Relaxed structures from a DFT study of the reaction Nb-O + H2 → Nb-H + H-O of one molecule with one Nb-O bond in amorphous Nb2O5

They can include metastable forms, forms that only their symmetry keeps from distorting, and reference structures, such as a clean host or a free molecule. Many lattices were held, and may come from another functional. Learned potentials proposed many of the starting structures, and made any amorphous part.

A cell of the film with the gas or its products, at a minimum along the reaction's path (2 H, 30 Nb and 75 O atoms), relaxed in r2SCAN+rVV10:
107
Lattice="11.3899 -0.5111 0.0413 -0.4884 11.5831 0.5263 0.0426 0.534 10.9137" pbc="T T T"
O 10.037 0.476 0.314
Nb 8.635 8.479 0.447
O 0.881 6.657 0.655
O 7.342 0.051 0.948
O 3.243 2.166 0.877
O 2.595 4.695 0.866
O 10.059 7.089 0.862
O 7.378 7.3 0.917
Nb 0.508 8.52 0.926
O -0.017 3.944 1.112
O 8.527 4.796 1.214
Nb 10.391 5.079 1.18
Nb 3.036 6.438 1.219
Nb 6.618 5.391 1.267
O 4.858 6.353 1.343
O 4.922 9.743 1.326
Nb 1.675 3.041 1.543
O 2.428 8.55 1.485
O 5.812 3.784 1.669
Nb 8.905 -0.1 1.841
O 8.958 9.617 1.896
O 5.578 1.267 2.276
O 0.756 1.561 2.594
O 0.057 9.082 2.659
Nb 5.307 11.043 2.759
O 8.947 1.328 3.022
O 10.636 5.46 3.007
O 3.28 10.888 2.989
O 2.653 6.387 3.121
O 2.102 3.691 3.223
O 6.696 5.837 3.184
Nb 5.44 2.871 3.405
O 8.622 7.648 3.36
O 7.066 10.396 3.57
O 4.537 4.461 4.011
Nb 10.036 8.651 3.962
O 9.837 10.561 4.134
Nb 0.383 0.791 4.24
O 7.044 2.887 4.24
O 4.123 1.911 4.391
Nb 2.789 5.091 4.449
Nb 7.289 6.862 4.584
O 9.84 3.568 4.672
O 5.784 8.282 4.725
O 4.985 10.822 4.717
Nb 2.941 10.477 4.772
Nb 8.778 2.04 4.941
O 0.998 10.783 4.877
Nb 10.561 5.32 4.99
O 3.281 8.715 5
O 0.986 5.38 5.095
O 10.716 7.376 5.13
O 7.649 0.36 5.18
O 10.334 0.989 5.324
O 8.599 5.791 5.303
O 1.589 1.626 5.452
O 8.209 8.649 5.614
Nb 6.744 10.202 5.561
O 3.578 6.262 5.879
Nb 3.359 1.681 6.205
O 3.057 3.831 6.316
Nb 4.63 7.857 6.29
O 6.333 6.644 6.358
O 3.108 11.422 6.488
O 5.317 2.167 6.685
O 8.118 2.505 6.707
O 5.448 9.584 6.945
O 10.579 4.999 6.979
O 10.261 9.474 7.296
O 7.77 10.23 7.45
H 1.067 10.547 7.356
O 3.049 8.604 7.476
Nb 8.639 8.422 7.568
Nb 3.61 5.017 7.701
O 5.528 4.456 7.764
Nb 6.588 2.553 7.879
O 8.584 6.477 7.948
H 1.509 10.833 7.903
O 3.043 1.623 8.105
O 4.699 6.749 8.118
O 6.874 0.618 8.257
O 2.073 6.077 8.3
Nb 6.624 6.05 8.389
O 0.048 0.51 8.501
Nb 9.65 4.661 8.509
O 0.334 8.311 8.503
O 7.742 4.219 8.623
O 6.949 8.172 8.577
Nb 2.137 7.859 8.822
O 10.246 2.829 8.873
Nb 6.378 10.345 8.86
Nb -0.282 10.119 8.992
O 3.33 4.003 9.22
O 9.365 8.746 9.417
O 4.61 10.032 9.481
O 5.408 2.344 9.576
Nb 11.101 1.416 9.741
Nb 3.615 2.206 9.918
O 10.319 5.441 9.991
O 1.546 9.717 10.071
O 6.428 5.918 10.209
O 1.286 2.501 10.39
O 3.328 7.919 10.371
O 7.463 10.197 10.355
O 10.765 9.85 11
Nb 3.546 10.112 11.041
O 2.992 11.857 10.981

A cell of the film after the reaction (2 H, 30 Nb and 75 O atoms), relaxed in r2SCAN+rVV10:
107
Lattice="11.3899 -0.5111 0.0413 -0.4884 11.5831 0.5263 0.0426 0.534 10.9137" pbc="T T T"
O 10.002 0.51 0.328
O 10.138 7.061 0.826
O 7.314 0.016 0.948
O 3.246 2.239 0.903
O 2.574 4.766 0.909
O 7.478 7.232 0.864
Nb 0.51 8.57 0.857
O -0.037 3.965 1.061
Nb 10.3 5.059 1.102
O 8.514 4.703 1.243
Nb 3.038 6.511 1.243
Nb 6.554 5.397 1.272
O 4.914 9.69 1.339
O 4.875 6.382 1.356
Nb 1.656 3.09 1.541
O 2.406 8.562 1.512
O 5.783 3.785 1.684
Nb 8.879 -0.126 1.84
O 8.961 9.613 1.854
O 5.536 1.235 2.25
O 0.731 1.61 2.594
O 0.045 9.086 2.621
Nb 5.287 11.003 2.753
O 10.705 5.489 2.933
O 8.902 1.319 3.006
O 3.277 10.843 2.981
O 2.665 6.412 3.143
O 2.066 3.724 3.229
O 6.696 5.856 3.176
Nb 5.375 2.807 3.4
O 8.612 7.669 3.352
O 7.045 10.363 3.574
Nb 10.042 8.668 3.921
O 4.501 4.425 4.018
O 9.82 10.582 4.103
Nb 0.36 0.817 4.227
O 6.976 2.846 4.227
O 4.08 1.834 4.41
Nb 2.783 5.096 4.468
O 9.786 3.596 4.582
Nb 7.287 6.877 4.587
O 5.719 8.264 4.748
O 4.964 10.828 4.726
Nb 2.913 10.517 4.781
O 0.986 10.819 4.806
Nb 8.754 2.062 4.902
Nb 10.563 5.34 4.888
O 0.96 5.36 5.081
O 10.711 7.374 5.084
O 7.647 0.353 5.174
O 3.217 8.771 5.156
O 10.311 1.024 5.304
O 8.596 5.802 5.275
O 1.563 1.626 5.467
O 8.165 8.658 5.616
Nb 6.72 10.205 5.568
O 3.527 6.282 5.912
Nb 3.308 1.642 6.259
O 3.049 3.826 6.328
Nb 4.625 7.854 6.329
O 6.316 6.628 6.352
O 3.049 11.368 6.562
O 5.28 2.137 6.704
O 8.092 2.537 6.666
O 10.546 4.992 6.92
O 5.416 9.588 6.966
O 10.273 9.477 7.243
H 2.787 9.576 7.543
O 7.756 10.242 7.456
Nb 8.661 8.45 7.58
Nb 3.619 5.01 7.705
O 2.979 8.624 7.7
O 5.513 4.46 7.751
H 1.189 10.522 7.837
Nb 6.579 2.553 7.861
O 8.574 6.495 7.925
O 3.022 1.654 8.144
O 4.692 6.757 8.115
O 6.92 0.645 8.27
O 2.057 6.08 8.344
Nb 6.621 6.074 8.387
O 11.355 0.111 8.527
Nb 9.627 4.702 8.451
O 7.733 4.238 8.583
O 6.931 8.171 8.575
O 0.263 8.298 8.675
O 10.23 2.89 8.897
Nb -0.213 10.295 8.895
Nb 6.381 10.363 8.872
Nb 1.935 7.727 9.127
O 3.321 4.03 9.235
O 9.349 8.783 9.39
O 4.595 10.155 9.459
O 5.408 2.376 9.579
Nb 11.076 1.493 9.78
Nb 3.626 2.228 9.958
O 10.285 5.476 9.964
O 1.602 9.799 10.121
O 6.417 5.894 10.207
O 1.283 2.528 10.425
O 3.449 8.006 10.404
O 7.42 10.183 10.39
O 10.799 9.896 10.975
Nb 3.54 10.13 11.028
O 3.035 11.91 11.033
O 1.103 7.294 11.173
Nb 8.713 9.01 11.295

A cell of the film with the gas or its products, at a minimum along the reaction's path (2 H, 30 Nb and 75 O atoms), relaxed in r2SCAN+rVV10:
107
Lattice="11.3899 -0.5111 0.0413 -0.4884 11.5831 0.5263 0.0426 0.534 10.9137" pbc="T T T"
O 10.031 0.454 0.275
Nb 0.565 8.456 0.743
O 7.417 7.29 0.831
O 3.229 2.205 0.85
O 2.581 4.661 0.881
O 10.051 7.053 0.855
O 7.336 0.058 0.989
O 0.852 6.557 0.958
O -0.034 3.896 1.127
O 8.509 4.819 1.215
Nb 10.413 5.058 1.248
Nb 6.648 5.401 1.246
Nb 3.047 6.417 1.159
O 4.87 6.388 1.224
O 2.517 8.475 1.4
O 4.95 9.708 1.418
Nb 1.655 3.022 1.535
O 5.85 3.775 1.682
Nb 8.914 -0.132 1.825
O 8.982 9.613 1.852
O 5.491 1.2 2.269
O 0.142 9.07 2.511
O 0.752 1.545 2.598
Nb 5.301 10.974 2.812
O 9.024 1.285 3.037
O 10.573 5.354 3.072
O 2.769 6.359 3.093
O 3.278 10.735 3.105
O 2.095 3.665 3.232
O 6.704 5.877 3.155
O 8.746 7.644 3.348
Nb 5.479 2.807 3.366
O 7.091 10.386 3.6
Nb 10.213 8.633 3.868
O 4.592 4.372 3.994
O 9.889 10.505 4.112
Nb 0.371 0.776 4.243
O 7.101 2.836 4.181
O 4.118 1.862 4.406
Nb 2.847 5.045 4.379
Nb 7.428 6.844 4.533
O 5.807 8.205 4.604
O 9.963 3.502 4.777
O 4.996 10.765 4.785
Nb 8.821 2.036 4.935
Nb 2.916 10.463 4.914
O 1.002 10.766 4.868
Nb 10.66 5.299 5.061
O 1.087 5.428 5.115
O 10.834 7.342 5.065
O 7.662 0.369 5.225
O 8.691 5.749 5.272
O 10.328 0.904 5.356
O 1.585 1.621 5.444
O 3.202 8.725 5.433
O 8.177 8.646 5.621
Nb 6.785 10.219 5.581
O 3.761 6.207 5.748
Nb 4.815 7.768 6.145
Nb 3.351 1.703 6.19
O 3.05 3.849 6.313
O 6.503 6.625 6.314
O 5.303 2.209 6.649
O 3.09 11.419 6.601
O 8.119 2.527 6.689
O 5.5 9.489 6.939
O 10.639 5.015 7.042
O 10.284 9.258 7.226
O 7.797 10.23 7.483
Nb 3.589 5.107 7.628
Nb 8.613 8.354 7.564
O 5.494 4.524 7.707
H 3.283 9.18 7.74
Nb 6.577 2.572 7.846
O 2.067 6.394 7.847
O 1.298 9.504 7.76
O 8.604 6.423 7.992
O 4.738 6.847 8.001
O 3.045 1.709 8.127
H 3.774 8.844 8.219
O 6.81 0.641 8.261
O 0.085 0.463 8.399
Nb 6.627 6.053 8.395
Nb 9.632 4.582 8.522
O 7.712 4.191 8.621
O 6.956 8.137 8.62
O 10.245 2.734 8.827
Nb 1.871 7.982 8.78
Nb -0.197 10.135 8.849
Nb 6.437 10.363 8.89
O 3.226 4.173 9.172
O 9.357 8.809 9.344
O 5.402 2.526 9.537
O 0.216 8.121 9.592
O 4.688 9.943 9.602
Nb 11.11 1.343 9.709
Nb 3.618 2.332 9.875
O 10.292 5.282 10.024
O 6.391 5.869 10.191
O 3.086 7.685 10.185
O 1.707 9.966 10.203
O 1.273 2.475 10.363
O 7.503 10.258 10.359
O 3.724 0.439 10.513
O 10.789 9.833 10.926
Nb 3.558 10.233 11.073
Nb 8.763 8.987 11.303

A cell of the film after the reaction (2 H, 30 Nb and 75 O atoms), relaxed in r2SCAN+rVV10:
107
Lattice="11.3899 -0.5111 0.0413 -0.4884 11.5831 0.5263 0.0426 0.534 10.9137" pbc="T T T"
O 10.062 0.432 0.29
O 10.085 7.04 0.801
Nb 0.596 8.466 0.768
O 3.275 2.201 0.857
O 2.603 4.669 0.922
O 0.897 6.566 0.936
O 7.439 7.25 0.863
O 7.382 0.025 0.965
O -0.009 3.907 1.087
O 8.522 4.794 1.218
Nb 10.42 5.07 1.206
O 4.881 6.375 1.245
Nb 6.652 5.378 1.271
Nb 3.058 6.432 1.307
O 5.026 9.622 1.415
Nb 1.682 3.041 1.5
O 2.544 8.445 1.506
O 5.837 3.774 1.741
Nb 8.953 -0.151 1.845
O 8.994 9.578 1.868
O 5.562 1.207 2.257
O 0.113 9.052 2.516
O 0.78 1.562 2.591
Nb 5.366 10.971 2.752
O 9.024 1.28 3.031
O 10.576 5.367 3.046
O 3.32 10.788 2.959
O 2.096 3.653 3.241
O 6.669 5.871 3.183
O 2.805 6.309 3.188
O 8.669 7.627 3.347
Nb 5.473 2.769 3.406
O 7.116 10.372 3.593
Nb 10.139 8.622 3.838
O 4.575 4.309 4.096
O 9.903 10.517 4.087
Nb 0.411 0.774 4.222
O 7.09 2.798 4.22
O 4.11 1.751 4.407
Nb 2.805 4.947 4.471
Nb 7.345 6.862 4.567
O 5.804 8.267 4.686
O 5.01 10.807 4.732
O 9.896 3.515 4.758
Nb 2.982 10.496 4.76
O 1.051 10.793 4.816
Nb 8.827 1.995 4.946
Nb 10.599 5.306 5.021
O 10.792 7.351 5.034
O 1.029 5.387 5.116
O 3.245 8.743 5.129
O 7.689 0.317 5.211
O 10.357 0.905 5.337
O 8.645 5.779 5.298
O 1.598 1.606 5.475
O 8.211 8.64 5.625
Nb 6.771 10.169 5.588
O 3.662 6.223 5.83
Nb 3.363 1.648 6.217
Nb 4.696 7.782 6.227
O 3.044 3.803 6.338
O 6.4 6.639 6.353
O 5.32 2.185 6.63
O 3.042 11.341 6.604
O 8.148 2.449 6.72
O 10.613 5.017 7.017
O 5.458 9.535 6.958
O 10.375 9.217 7.282
H 3.332 8.528 7.366
H 2.154 10.42 7.424
O 7.788 10.183 7.495
Nb 8.642 8.358 7.574
O 5.504 4.49 7.703
Nb 3.615 5.044 7.684
Nb 6.591 2.533 7.843
O 1.548 9.757 7.895
O 2.048 6.299 8.029
O 8.593 6.432 7.98
O 4.689 6.787 8.109
O 6.771 0.58 8.25
O 3.106 1.642 8.152
O 0.109 0.477 8.426
Nb 6.627 6.039 8.409
Nb 9.651 4.598 8.515
O 7.733 4.185 8.587
O 6.949 8.111 8.616
Nb 2.235 7.967 8.738
O 10.291 2.767 8.868
Nb -0.183 10.138 8.928
Nb 6.356 10.3 8.871
O 3.262 4.103 9.206
O 9.382 8.762 9.36
O 0.481 8.282 9.495
O 4.58 9.9 9.523
O 5.482 2.542 9.553
Nb 11.143 1.357 9.734
Nb 3.709 2.259 9.921
O 10.31 5.352 10
O 6.412 5.832 10.209
O 3.177 7.819 10.299
O 7.451 10.175 10.342
O 1.314 2.45 10.406
O 3.977 0.436 10.544
O 1.705 10.193 10.465
O 10.742 9.824 10.933
Nb 3.589 10.174 11.116
Nb 8.741 8.979 11.298

A cell of the film with the gas or its products, at a minimum along the reaction's path (2 H, 30 Nb and 75 O atoms), relaxed in r2SCAN+rVV10:
107
Lattice="11.7496 0.6329 -0.6674 0.645 11.8443 -0.1247 -0.666 -0.1258 11.2873" pbc="T T T"
H 5.514 9.19 -0.272
O 2.035 7.248 -0.168
O 1.816 1.032 0.194
Nb 10.324 3.931 0.173
H 5.792 8.691 0.203
O 3.075 9.581 0.259
Nb 5.35 5.551 0.416
Nb 11.415 10.827 0.431
Nb 6.366 12.069 0.427
O 4.508 1.653 0.557
O 11.76 6.813 0.598
O 11.176 2.233 0.674
O 8.963 5.12 0.805
O 8.015 10.662 0.901
O 3.864 4.348 1.022
Nb 8.554 8.806 1.193
O 10.528 9.341 1.235
O 4.389 6.928 1.253
Nb 3.032 8.251 1.458
O 6.572 4.892 1.575
O 5.42 11.016 1.636
O 7.255 7.585 1.679
Nb 3.619 2.722 1.851
O 1.216 10.922 1.921
Nb 1.014 0.937 2.029
O 11.032 4.297 2.017
O 10.337 11.979 1.953
O 6.8 1.086 2.102
O 1.776 2.982 2.118
O 9.608 7.307 2.33
Nb 8.146 5.906 2.379
Nb 11.641 7.633 2.384
O 1.419 8.033 2.44
Nb 8.675 11.723 2.58
O 2.973 0.735 2.703
O 3.924 9.185 2.873
O 8.369 9.821 3.236
Nb 4.415 10.932 3.309
O 4.674 2.927 3.362
O 8.957 4.929 3.749
O 0.589 1.554 3.818
O 6.763 6.286 3.811
O 0.592 5.573 3.88
Nb 0.573 3.458 3.971
O 11.489 8.725 4.045
O 5.964 10.784 4.271
O 8.575 12.073 4.492
O 2.446 3.807 4.677
O 2.947 10.889 4.682
O 11.27 4.078 4.87
Nb 7.671 10.007 5.082
Nb 4.134 3.269 5.202
Nb 9.484 4.269 5.526
O 5.226 4.798 5.503
O 7.108 8.378 5.498
O 3.599 1.409 5.604
O 8.734 2.609 5.613
Nb 6.249 6.394 5.561
O 5.972 2.3 5.792
O 4.663 7.432 5.777
Nb 11.211 9.245 5.815
O 9.516 9.934 5.868
Nb 7.351 1.273 6.172
O 8.129 5.77 6.151
O 10.561 7.4 6.249
O 0.555 10.211 6.318
Nb 2.417 10.579 6.404
O 7.16 11.268 6.511
O 2.893 8.82 6.78
O 3.635 3.301 7.211
O 10.116 4.758 7.217
O 4.266 11.06 7.223
O 1.539 0.501 7.452
Nb 3.393 1.267 7.48
Nb 9.472 6.61 7.522
O 5.926 6.516 7.713
Nb 4.16 7.595 7.658
O 7.943 1.466 7.934
O 3.295 5.881 7.918
O 8.248 7.982 7.926
O 5.037 0.991 8.284
O 0.393 8.414 8.26
O 5.578 8.913 8.354
Nb 6.013 10.806 8.368
O 11.11 1.923 8.648
Nb 3.002 4.233 8.847
O 10.72 7.028 8.995
O 7.697 11.062 9.035
O 2.405 2.191 9.064
O 8.254 5.746 9.139
Nb 7.065 7.076 9.235
O 3.083 8.136 9.235
O 1.67 10.675 9.239
Nb 0.974 0.796 9.585
Nb 1.439 8.875 9.748
Nb 7.885 1.029 9.793
O 1.461 4.727 9.769
O 4.347 4.288 10.047
O 5.213 11.071 10.097
O 11.568 9.861 10.331
O 8.556 2.74 10.352
O 10.942 4.536 10.382
O 5.668 6.472 10.464
O 9.829 11.837 10.534
O 7.836 8.222 10.701
O 6.391 1.193 10.794
Nb 0.101 5.675 10.871

A cell of the film after the reaction (2 H, 30 Nb and 75 O atoms), relaxed in r2SCAN+rVV10:
107
Lattice="11.7496 0.6329 -0.6674 0.645 11.8443 -0.1247 -0.666 -0.1258 11.2873" pbc="T T T"
O 2.007 7.249 -0.123
Nb 6.594 11.991 -0.051
Nb 10.385 3.952 0.24
O 3.229 9.458 0.318
O 2.054 1.325 0.355
Nb 5.321 5.497 0.372
O 4.65 1.494 0.518
Nb 11.371 10.862 0.457
O 11.227 2.194 0.649
O 11.783 6.776 0.641
H 4.687 10.285 0.721
O 3.828 4.192 0.773
O 8.997 5.143 0.809
O 8.039 10.614 0.85
Nb 8.576 8.79 1.199
O 10.562 9.322 1.26
O 5.326 10.801 1.277
O 4.314 6.739 1.364
O 6.574 4.85 1.501
Nb 3.03 8.115 1.532
Nb 3.521 2.551 1.563
O 7.26 7.586 1.693
O 1.181 10.919 1.936
O 6.598 0.847 1.985
O 10.195 11.979 1.954
O 10.974 4.191 2.091
Nb 1 0.951 2.169
O 1.749 2.938 2.309
Nb 8.111 5.883 2.377
O 9.605 7.275 2.373
Nb 11.617 7.565 2.4
O 1.459 7.942 2.545
Nb 8.547 11.706 2.643
O 3.012 0.611 2.671
O 4.021 9.091 2.848
O 4.399 2.915 3.214
O 8.409 9.8 3.223
Nb 4.496 10.863 3.212
O 8.863 4.868 3.757
O 6.688 6.243 3.774
O 0.546 1.442 3.917
O 0.483 5.485 3.954
Nb 0.538 3.418 4.072
O 11.567 8.68 4.086
O 6.064 10.797 4.15
O 3.091 10.836 4.599
O 8.409 12.074 4.591
O 2.328 3.748 4.838
O 11.13 3.907 4.893
Nb 4.099 3.174 5.077
Nb 7.71 9.931 5.112
O 5.907 2.21 5.411
O 5.151 4.752 5.444
O 7.116 8.301 5.439
Nb 6.177 6.325 5.525
Nb 9.349 4.206 5.563
O 3.482 1.424 5.718
O 8.465 2.65 5.808
O 4.629 7.424 5.753
Nb 11.293 9.288 5.81
O 9.588 9.947 5.788
O 8.057 5.777 6.151
Nb 7.07 1.181 6.304
O 10.55 7.477 6.322
O 0.69 10.239 6.272
Nb 2.542 10.662 6.353
O 7.207 10.982 6.669
O 2.968 8.94 6.845
O 4.502 11.079 7.026
O 3.8 3.294 7.245
O 10.061 4.793 7.204
Nb 9.421 6.63 7.507
O 1.759 0.423 7.633
Nb 3.611 1.322 7.62
Nb 4.108 7.536 7.628
O 5.51 1.159 7.719
O 3.138 5.889 7.703
O 5.835 6.488 7.732
O 8.172 7.994 7.929
O 8.103 1.289 7.959
O 0.424 8.504 8.292
O 5.519 8.872 8.429
Nb 5.865 10.736 8.4
Nb 2.984 4.285 8.747
O 10.648 7.016 9.031
O 2.488 2.303 9.081
O 8.177 5.747 9.126
O 3.043 8.037 9.236
Nb 7.007 7.085 9.251
O -0.4 1.28 9.449
O 4.704 11.949 9.412
O 1.758 10.694 9.501
O 7.336 11.313 9.461
Nb 1.212 0.811 9.727
O 1.431 4.81 9.688
Nb 7.922 1.151 9.804
Nb 1.458 8.871 9.814
O 4.375 4.441 9.877
O 8.628 2.82 10.346
O 11.026 4.525 10.442
O 11.595 9.882 10.403
H 5.629 10.226 10.421
O 5.603 6.569 10.533
O 9.784 11.836 10.5
O 7.855 8.182 10.708
O 6.377 1.536 10.813
Nb 0.092 5.667 10.844

A cell of the film with the gas or its products, at a minimum along the reaction's path (2 H, 30 Nb and 75 O atoms), relaxed in r2SCAN+rVV10:
107
Lattice="11.7496 0.6329 -0.6674 0.645 11.8443 -0.1247 -0.666 -0.1258 11.2873" pbc="T T T"
O 2.055 7.237 -0.158
Nb 10.346 3.894 0.139
O 1.894 1.129 0.207
Nb 5.306 5.605 0.342
O 3.179 9.54 0.277
Nb 11.441 10.79 0.441
Nb 6.381 11.989 0.409
O 4.556 1.597 0.516
O 11.21 2.205 0.642
O 11.784 6.795 0.611
O 8.967 5.085 0.735
O 3.847 4.324 0.899
O 8.029 10.628 0.892
Nb 8.551 8.768 1.175
O 10.533 9.3 1.233
O 4.359 6.9 1.317
O 6.54 4.89 1.455
Nb 3.029 8.241 1.497
O 7.234 7.564 1.623
O 5.417 10.923 1.596
Nb 3.621 2.707 1.751
O 1.253 10.91 1.902
O 10.358 11.954 1.93
Nb 1.044 0.923 2.022
O 11.037 4.282 1.984
O 6.786 1.029 2.099
O 1.799 2.987 2.13
Nb 8.112 5.843 2.291
O 9.594 7.238 2.301
Nb 11.643 7.617 2.382
O 1.38 8.064 2.456
Nb 8.694 11.698 2.568
O 3.012 0.715 2.669
O 3.911 9.16 2.916
O 8.395 9.805 3.229
O 4.637 2.954 3.283
Nb 4.437 10.921 3.284
O 8.796 4.736 3.633
O 0.618 1.528 3.792
O 0.648 5.55 3.834
O 6.758 6.291 3.754
Nb 0.595 3.447 3.931
O 11.481 8.667 4.099
O 5.994 10.793 4.234
H 10.13 6.228 4.31
O 8.607 12.087 4.472
O 2.442 3.78 4.697
O 2.959 10.911 4.652
O 11.249 4.016 4.798
H 10.51 6.457 4.912
Nb 4.152 3.252 5.15
Nb 7.687 10.007 5.07
O 5.236 4.79 5.443
Nb 9.476 4.294 5.454
Nb 6.256 6.391 5.502
O 7.119 8.378 5.467
O 3.632 1.395 5.582
O 8.749 2.639 5.655
O 4.677 7.44 5.717
O 5.991 2.297 5.759
Nb 11.23 9.305 5.836
O 9.528 9.984 5.859
O 8.145 5.808 6.101
Nb 7.37 1.272 6.154
O 0.574 10.263 6.304
Nb 2.448 10.594 6.373
O 10.591 7.538 6.453
O 7.157 11.275 6.483
O 2.889 8.824 6.734
O 10.163 4.823 7.131
O 3.655 3.298 7.17
O 4.292 11.053 7.183
O 1.574 0.5 7.465
Nb 3.419 1.276 7.464
Nb 9.445 6.601 7.574
Nb 4.14 7.569 7.591
O 5.885 6.484 7.678
O 3.218 5.89 7.782
O 7.942 1.435 7.922
O 8.201 7.999 7.894
O 5.031 0.972 8.311
O 0.447 8.509 8.283
O 5.59 8.884 8.306
Nb 6.018 10.777 8.344
O 11.137 1.896 8.672
Nb 2.964 4.26 8.766
O 2.418 2.229 9.036
O 7.713 11.023 8.99
O 8.203 5.78 9.11
O 10.659 7.048 9.076
Nb 7.007 7.131 9.183
O 3.109 8.11 9.201
O 1.753 10.708 9.32
Nb 1.018 0.819 9.599
O 1.42 4.763 9.679
Nb 7.911 0.971 9.778
Nb 1.502 8.889 9.767
O 4.324 4.393 9.942
O 5.243 10.974 10.088
O 8.585 2.689 10.324
O 10.963 4.526 10.365
O 5.578 6.607 10.432
O 9.855 11.77 10.515
O 7.815 8.231 10.672
O 6.43 1.115 10.794
Nb 0.106 5.682 10.87
O -0.118 9.204 11.027

A cell of the film with the gas or its products, at a minimum along the reaction's path (2 H, 30 Nb and 75 O atoms), relaxed in r2SCAN+rVV10:
107
Lattice="11.7496 0.6329 -0.6674 0.645 11.8443 -0.1247 -0.666 -0.1258 11.2873" pbc="T T T"
Nb 10.344 3.892 0.144
O 1.866 1.087 0.203
O 3.186 9.55 0.251
Nb 5.356 5.587 0.351
Nb 11.454 10.837 0.426
Nb 6.386 11.999 0.415
O 4.549 1.6 0.522
O 11.883 6.751 0.61
O 11.202 2.208 0.662
O 8.964 5.058 0.775
O 3.885 4.334 0.927
O 8.046 10.648 0.876
Nb 8.582 8.79 1.131
O 10.558 9.341 1.196
O 4.397 6.916 1.264
O 6.579 4.911 1.498
Nb 3.06 8.248 1.467
O 7.274 7.589 1.644
O 5.423 10.936 1.601
Nb 3.636 2.715 1.768
O 1.262 10.93 1.922
O 10.356 11.969 1.929
Nb 1.046 0.945 2.044
O 11.06 4.294 1.988
O 6.79 1.029 2.115
O 1.812 2.991 2.12
O 9.66 7.262 2.146
Nb 8.152 5.894 2.319
Nb 11.673 7.626 2.348
O 1.421 8.061 2.433
Nb 8.699 11.693 2.575
O 3.011 0.721 2.681
O 3.936 9.161 2.897
O 8.377 9.799 3.216
O 4.655 2.945 3.3
Nb 4.435 10.924 3.29
O 8.952 4.915 3.693
O 0.616 1.565 3.815
O 6.755 6.265 3.768
O 0.615 5.578 3.886
Nb 0.584 3.483 3.961
O 11.458 8.678 4.043
H 9.272 7.709 4.198
O 5.995 10.817 4.234
O 8.64 12.038 4.488
O 2.455 3.801 4.689
H 8.869 7.347 4.699
O 2.955 10.885 4.66
O 11.258 4.095 4.843
Nb 7.666 9.978 5.071
Nb 4.144 3.228 5.158
Nb 9.466 4.279 5.49
O 5.275 4.731 5.478
Nb 6.23 6.361 5.515
O 6.983 8.401 5.506
O 3.594 1.385 5.578
O 8.72 2.622 5.574
O 5.97 2.23 5.735
O 4.604 7.335 5.723
Nb 11.222 9.212 5.819
O 9.514 9.865 5.87
Nb 7.372 1.246 6.141
O 8.149 5.787 6.112
O 0.565 10.178 6.297
O 10.668 7.369 6.351
Nb 2.424 10.572 6.378
O 7.175 11.247 6.482
O 2.91 8.814 6.749
O 3.674 3.271 7.187
O 10.105 4.731 7.2
O 4.282 11.041 7.193
O 1.553 0.483 7.443
Nb 3.407 1.245 7.463
Nb 9.504 6.571 7.557
Nb 4.15 7.562 7.609
O 5.913 6.483 7.667
O 7.938 1.453 7.906
O 3.259 5.857 7.85
O 8.259 7.961 7.867
O 5.036 0.954 8.297
O 0.427 8.439 8.276
O 5.596 8.875 8.295
Nb 6.017 10.773 8.354
O 11.134 1.881 8.661
Nb 3.02 4.221 8.796
O 2.429 2.181 9.041
O 7.715 11.031 8.99
O 8.231 5.758 9.121
O 10.704 7.027 9.054
Nb 7.046 7.105 9.165
O 3.114 8.098 9.204
O 1.739 10.678 9.269
Nb 1.009 0.788 9.599
O 1.473 4.704 9.729
Nb 1.489 8.865 9.748
Nb 7.897 0.989 9.767
O 4.384 4.331 9.971
O 5.25 10.968 10.097
O 8.579 2.698 10.32
O 10.946 4.523 10.356
O 5.629 6.571 10.422
O 9.852 11.803 10.501
O 7.818 8.25 10.637
O 6.418 1.136 10.79
Nb 0.151 5.652 10.855
O -0.102 9.244 11.013
O 1.402 7.119 11.099
